Simulation summary

Re4TaN3 (#187) was studied in HSE06, where its calculated band gap equals 0.00 eV. Fe4Ir3Al (P21/m) was studied in r2SCAN, where its net moment equals 1.75 μB per atom. Within derived from HSE06, and from the study of doping limits (r²SCAN+rVV10, against HSE06's band edges), LiZnGeVN4 (I-4) is found to have a span between the two doping limits of 0.59 eV. Within HSE06, RhAlLa2O6 (#148) is found to have a calculated least direct gap of 3.51 eV. ReMo4Nb7O32 (#1) was studied in HSE06, where its net moment equals 0.00 μB per atom. the In3Sc8Ca3S16 (10-12) surface (#194) was studied in r²SCAN+rVV10 (remark: perhaps lowered by a distortion), where its surface energy equals 0.77 J/m². The (0001) surface of CsCu3O2 (P-3m1) was studied in r²SCAN+rVV10, where its ionization potential equals 2.14 eV. The (10-10) surface of InTi3N2 (P63/mmc) was studied in r2SCAN, where its surface energy equals 1.58 J/m². Within r2SCAN, Sr10Ce2Cu3O6N6 (Immm) is found to have a volume of 17.3 Å³ per atom. Sn2Ga2S5 (#33) was studied in r2SCAN, where its density equals 4.09 g/cm³, its energy above competing phases equals -6 meV/atom and its cohesive energy equals 3.68 eV/atom. When it is measured, the density is 4.23 g/cm³ (orthorhombic, calculated from X-ray cell). Within r²SCAN+rVV10, Bi2Sr5Te2 (#14) is found to have a density of 5.50 g/cm³, an energy above competing phases of 24 meV/atom and a cohesive energy of 3.73 eV/atom. Na substituting for Sr in Ca2SrTe2I2 (#166) was studied in the study of a defect (r²SCAN+rVV10, against HSE06's band edges, with one trapped carrier's self-interaction removed), where its defect's formation energy in mid-gap, under the growth that favours it equals 0.25 eV. orthorhombic SiSe2 was studied in r²SCAN+rVV10, where its shear modulus equals 7 GPa and its Young's modulus equals 18 GPa. Within r²SCAN+rVV10, BiK2S2 (#2) is found to have an energy above competing phases of 81 meV/atom. Within r2SCAN, Ti3Sr4GeO12 (#83) is found to have a bulk modulus of 188 GPa. Within r2SCAN, GaAl2C (P63/mmc) is found to have a density of 4.22 g/cm³, an energy above competing phases of 80 meV/atom, a cohesive energy of 4.46 eV/atom and a states at Fermi level of 0.15 per eV per atom. Within HSE06, GaAs (P42/mnm) (elements: metals) is found to have an energy of the cheapest swap of two unlike atoms of 2.60 eV. Within r2SCAN, Ni2CoFe (#123) is found to have a net moment of 1.50 μB per atom. Within r²SCAN+rVV10, Al3BO6 (Pnma) is found to have a net moment of 0.00 μB per atom. Within r2SCAN, CuAl2 (Fddd) is found to have a density of 4.50 g/cm³, an energy above competing phases of 62 meV/atom, a cohesive energy of 3.84 eV/atom and a states at Fermi level of 0.30 per eV per atom. In the lab, CuAl2 (θ, tetragonal, I4/mcm) shows a density of 4.34 g/cm³. LaWB4 (Cmmm) (compare: mixture) was studied in BEEF-vdW, where its formation energy in BEEF-vdW equals -0.458 eV per atom, its spread of the formation energy over BEEF-vdW's ensemble equals 0.077 eV per atom, its spread of the energy above the mixture of its competing phases equals 27 meV per atom and its share of the ensemble in which it lies below the mixture of its competing phases equals 18 %. IrOs3Si4 (#146) was studied in r2SCAN, where its energy of formation equals -0.37 eV per atom. BeSrBa2O4 (#11) was studied in r²SCAN+rVV10, where its energy of formation equals -2.88 eV per atom. Within r²SCAN+rVV10, HgBaS2 (#26) is found to have a calculated least direct gap of 1.49 eV.